DFT results

cubic Fe$_{2}$MnGa (Fm$\bar{3}$m, No. 225) | LAK | E$_{form}$: -0.03 eV atom⁻¹